DFT results

| crystal | system | theory | remark | segregation energy from a substitutional site in bulk Mo (negative if bound) [eV] |
|---|---|---|---|---|
| Ar at the Σ19 (116)[1-10] symmetric tilt grain boundary in bcc Mo | solute on the most highly compressed Mo site, 0.61 nm² of boundary per solute atom | r²SCAN | this method missed its lab check | -1.73 |